NbOCl2 (C2): theory against experiment

### Formation energy
| source | value | notes |
|---|---|---|
| r2SCAN+D4 | -2.125 eV/atom | calculated |
| vdW-DF-cx | -1.957 eV/atom | calculated |
| rev-vdW-DF2 | -1.988 eV/atom | calculated |
| DFT (r2SCAN) | -2.078 eV/atom | calculated |
| vdW-DF2 | -2.13 eV/atom | calculated |
| r2SCAN+rVV10 | -2.127 eV/atom | calculated |
| experiment | -185 kcal/mol, or -2.006 eV/atom | formation enthalpy, 298 K |